We ran r²SCAN on tetragonal GaY2Si2 (space group #127) and found that its average interband ε₂ between 800 and 2500 nm is 28.
When C14H12O3 (space group P-1) is calculated with r2SCAN with spin–orbit coupling, the electronic band gap at the r2SCAN+SOC level is 3.12 eV.